## zinc-blende ZnS [F-43m], Ag on Zn's site
r²SCAN results
number of unpaired spins in charge state 0: 1
number of unpaired spins in charge state -1: 0.0

## normal spinel magnesium aluminate, Al-site Nb
r²SCAN results
remark: the spin is unsure
number of unpaired spins in charge state +2: 0.0
number of unpaired spins in charge state +1: 1
number of unpaired spins in charge state 0: 2
number of unpaired spins in charge state -1: 3
Nb local moment for q = +1 (PAW sphere): 0.78 μ_B
Nb local moment for q = 0 (PAW sphere): 1.48 μ_B